Calculated properties

| Compound | Symmetry | Functional | Result |
|---|---|---|---|
| Ca3AuN | Pm-3m | DFT (PBEsol) | mass per unit volume 5.08 g/cm^3; energy relative to the most stable decomposition products 32 meV atom⁻¹; electronic DOS g(EF) 0.49 per eV per atom |
| FeVW4Se12 | Pm | r2SCAN meta-GGA | formation enthalpy -0.55 eV atom⁻¹ |
| Sc2ZrN | P6_3/mmc | r2SCAN meta-GGA | G-modulus 55 GPa; elastic modulus 141 GPa |
| In11IrSi12Se36 | P321 | HSE06+D3 | formation enthalpy -0.58 eV atom⁻¹ |